DFT results

[BEEF-vdW] orthorhombic VGa (Cmcm, no. 63): formation energy from the elements = -0.10 eV per atom
[rVV10] rhombohedral SnGeO3 (R3, no. 146): formation energy from the elements = -1.56 eV per atom
[hybrid DFT (HSE06)] rhombohedral Hf2Ta3Rh (R-3m, no. 166) (remark: doubtful: it includes the strain energy of another functional's geometry): formation energy from the elements = -0.36 eV per atom
[hybrid DFT (HSE06)] monoclinic KLaTi2O6 (C2/m, no. 12): formation energy from the elements = -3.14 eV per atom
[DFT (PBEsol)] hexagonal VCrIr3Fe3 (P-6m2, no. 187) (remark: doubtful): formation energy from the elements = -0.22 eV per atom
[hybrid DFT (HSE06)] tetragonal AgHg2InS4 (I-42m, no. 121): formation energy from the elements = -0.41 eV per atom
[SCAN] Ba2GaTaO6 (P4/mmm) (remark: doubtful: it includes the strain energy of another functional's geometry): formation energy from the elements = -3.02 eV per atom
[r²SCAN+rVV10] monoclinic Na4GaI3Cl2 (Cm, no. 8): formation energy from the elements = -1.57 eV per atom
[MS1] Ba2ZnPb (Fm-3m): formation energy from the elements = -0.47 eV per atom
[MACE-MPA-0+D3(BJ) (machine-learned potential)] orthorhombic magnesium orthogermanate (Cmc21, no. 36): formation energy from the elements = -2.49 eV per atom
[DFT (r2SCAN)] In2PBi (I-42d): formation energy from the elements = -0.19 eV per atom
[hybrid DFT (HSE06)] hexagonal Mg2RuAl (P63/mmc, no. 194) (remark: doubtful: it includes the strain energy of another functional's geometry): formation energy from the elements = -0.25 eV per atom
[DFT (r2SCAN)] hexagonal Sc2AlO (P63/mmc, no. 194): formation energy from the elements = -1.79 eV per atom
[PET-MAD-S 1.6 (machine-learned potential)] monoclinic K2ScBiTe4 (P2/m, no. 10): formation energy from the elements = -1.12 eV per atom
[SevenNet-0 (machine-learned potential)] tetragonal Sr2CaAu (P4mm, no. 99): formation energy from the elements = -0.40 eV per atom
[DFT (r2SCAN)] tetragonal MoGaAs (P4/nmm, no. 129): formation energy from the elements = -0.27 eV per atom
[MS-PBEl] hexagonal CaRh3SiGe (P-6m2, no. 187): formation energy from the elements = -0.83 eV per atom
[RPA@r²SCAN] rhombohedral Mg2Cu3As (R-3m, no. 166): formation energy from the elements = -0.16 eV per atom
[r²SCAN+rVV10] BeCuAgGeSe4 (I-4): formation energy from the elements = -0.37 eV per atom
[AM05] tetragonal rubidium lithium molybdate (I-4, no. 82): formation energy from the elements = -2.20 eV per atom
[DFT (PBEsol)] tetragonal Na4SSe (P4/mmm, no. 123): formation energy from the elements = -1.05 eV per atom
[DFT (r2SCAN)] triclinic SnPbGe2Si8 (P1, no. 1): formation energy from the elements = 0.11 eV per atom
[DFT (r2SCAN)] CdSnSb2 (I-42d): formation energy from the elements = -0.09 eV per atom
[r²SCAN+rVV10+SOC] monoclinic Sn2SSe (C2/m, no. 12): formation energy from the elements = -0.45 eV per atom
[hybrid DFT (HSE06)] CaAg3Si2 (Cmmm): formation energy from the elements = -0.05 eV per atom
[r²SCAN+rVV10] trigonal W2V2SSe7 (P3m1, no. 156): formation energy from the elements = -0.77 eV per atom
[N12] monoclinic Cs2RbK3At6 (Cm, no. 8): formation energy from the elements = -1.42 eV per atom
[PET-OMat-S (machine-learned potential)] Au3Ag2In (P-6m2): formation energy from the elements = 0.01 eV per atom
[DFT (r2SCAN)] tetragonal ScTa2Ru3 (P4/mmm, no. 123): formation energy from the elements = -0.58 eV per atom
[DFT (r2SCAN)] Cu3In2GaTe6 (Cm): formation energy from the elements = -0.30 eV per atom
[hybrid DFT (HSE06)] tetragonal Al4NAs2Sb (I-4, no. 82): formation energy from the elements = -0.53 eV per atom
[DFT (r2SCAN)] RbPSSe2 (Immm): formation energy from the elements = -0.71 eV per atom